Simulation summary

compound & space group & theory & ΔE$_f$ [eV per atom] \\
\hline
BaCaGa4O8 & #44 & r²SCAN+rVV10 & -2.52 \\
Zr$_4$Lu$_3$N$_8$ & C2/m & r2SCAN & -1.86 \\
Sr$_7$HfB$_6$O$_{18}$ & R$\bar{3}$ & HSE06 & -3.00 \\
HfUN$_2$ & I4$_1$/amd & r2SCAN & -1.66 \\
LiLaSe2 & P2_1/c & r2SCAN & -2.00 \\
CdBi$_4$Te$_7$ & P$\bar{3}$m1 & HSE06+D3 & -0.29 \\
MoSr$_8$Ba$_7$O$_{16}$ & C2/m & r2SCAN & -2.69 \\
Ca$_3$LiSbO$_6$ & R$\bar{3}$c & r2SCAN & -2.66 \\